DFT results

[DFT-r2SCAN] Ta2V2CN3 [P3m1], (11-20) surface, 7.8 Å film: density of states within about 0.2 eV of the Fermi level = 0.539 states/eV per atom
[HSE06+D3(BJ)] VNi2Te3 [P21/m], sheet, 1 layer: density of states within about 0.2 eV of the Fermi level = 0.291 states/eV per atom
[DFT-HSE06] ScAuGa (11-20) [No. 194], 4.4 Å film: density of states within about 0.2 eV of the Fermi level = 0.538 states/eV per atom
[DFT-PBEsol] Zr₆VGa₂, thin film exposing the (10-10) face, about 13 Å thick (on the ordered crystal's own axes): density of states within about 0.2 eV of the Fermi level = 1.095 states/eV per atom
[DFT (LDA)] YNbN2 [P63/mmc], (11-20) surface, 6.3 Å film: density of states within about 0.2 eV of the Fermi level = 0.538 states/eV per atom
[r²SCAN-L] In₄SbSe₃ (1 0 0) [No. 139], 11.8 Å film: density of states within about 0.2 eV of the Fermi level = 0.340 states/eV per atom
[DFT-r2SCAN] Sc₃Pt₃CuGe₂ (10-10) [No. 189], 11.4 Å film: density of states within about 0.2 eV of the Fermi level = 0.617 states/eV per atom
[DFT-HSE06] La₆InSn₂ (10-10) [No. 189], 15.0 Å film: density of states within about 0.2 eV of the Fermi level = 1.173 states/eV per atom
[DFT (LDA)] CaTaN₂ (10-10) [No. 166], 5.4 Å film: density of states within about 0.2 eV of the Fermi level = 0.348 states/eV per atom
[rev-vdW-DF2] SrY₄In₅ [No. 123]: density of states within about 0.2 eV of the Fermi level = 0.599 states/eV per atom
[DFT-PBEsol] Sc₄InBiN₂ (11-20) [No. 187], 4.9 Å film: density of states within about 0.2 eV of the Fermi level = 0.914 states/eV per atom
[r²SCAN+D3(BJ)] VPdTe₄ [No. 8]: density of states within about 0.2 eV of the Fermi level = 0.409 states/eV per atom, spin polarisation near the Fermi level = 8.89 %, largest spin moment on one atom = 1.461 μB
[DFT (LDA)] Ta₂AuAl (1 0 0) [No. 139], 9.7 Å film: density of states within about 0.2 eV of the Fermi level = 0.729 states/eV per atom
[DFT-PBEsol] FePt₈ (1 1 0) [No. 139], 11.7 Å film: density of states within about 0.2 eV of the Fermi level = 1.080 states/eV per atom, spin polarisation near the Fermi level = -0.15 %, largest spin moment on one atom = 3.283 μB
[DFT-PBEsol] In₂Sn₅ (1 0 0) [No. 71], 8.5 Å film (remark: doubtful): density of states within about 0.2 eV of the Fermi level = 0.484 states/eV per atom
[DFT-PBEsol] Co2PtAl3, (110) film, about 8 Å thick (on the ordered crystal's own axes): density of states within about 0.2 eV of the Fermi level = 0.656 states/eV per atom, spin polarisation near the Fermi level = -20.10 %, largest spin moment on one atom = 0.783 μB
[optB86b-vdW] HfAuIn (11-20) [No. 187], 11.7 Å film: density of states within about 0.2 eV of the Fermi level = 0.772 states/eV per atom
[DFT-HSE06] La₃Bi₂Te (11-20) [No. 164], 9.2 Å film: density of states within about 0.2 eV of the Fermi level = 0.386 states/eV per atom
[HSE06+D3(BJ)] NbV3Te8 [R-3m], sheet, 1 layer: density of states within about 0.2 eV of the Fermi level = 0.323 states/eV per atom, spin polarisation near the Fermi level = 23.02 %, largest spin moment on one atom = 1.872 μB
[r²SCAN+SOC] ZrRuRhGa [F-43m]: density of states within about 0.2 eV of the Fermi level = 0.087 states/eV per atom
[DFT (LDA)] Zr₂Si (1 0 0) [No. 139], 9.7 Å film: density of states within about 0.2 eV of the Fermi level = 0.998 states/eV per atom
[v2-sregTM] CoPt₄Pd [No. 123]: density of states within about 0.2 eV of the Fermi level = 1.330 states/eV per atom, spin polarisation near the Fermi level = -20.66 %, largest spin moment on one atom = 2.086 μB
[DFT-r2SCAN] Ta₄Nb₅Rh (1 0 1) [No. 123], 9.6 Å film: density of states within about 0.2 eV of the Fermi level = 0.918 states/eV per atom
[DFT-HSE06] LaRhPdP₂ (1 0 0) [No. 129], 6.3 Å film: density of states within about 0.2 eV of the Fermi level = 0.415 states/eV per atom